Simulation summary

LDA gives Ni5Co2SiGe3 (P3m1) a calculated band gap of 0.00 eV.
PBEsol predicts that Cu2SiSe3 (Cm) (Imm2 order) has a relative energy E_rel (reference: Cc ordering) of 5.364 meV per atom.